We ran r2SCAN + T-matrix on a Cr atom occupying a C lattice site (Cr_C) in zinc-blende silicon carbide (q = +2, 2S = 2, relaxed to a structure like Cr_i + adjacent vacancy) (remark: not checked against measurements; the defect's scattering is probably a little low; a charged defect's resonance can depend on the cell's size; leaves out scattering by the defect's spin or reorientation; rough, as a distortion around the defect is nearly unstable; the force constants are rough) and found that its lowest resonant phonon-scattering frequency, sharp or broad, from the scattering phase shifts is 2.9 THz.